Calculated properties

formula  system  functional  remark  vacancy-mechanism activation energy referenced to Ta self-diffusion, ΔEm − Eb with Eb positive for attraction [eV]
Ga-for-Ta substitution in amorphous TaB₂  mean over sites  PBEsol on r2SCAN geometries  not checked against measurements; a learned potential made the glass; only 1 site gave a value; sites were chosen for an easy hop of the host's atom  -2.19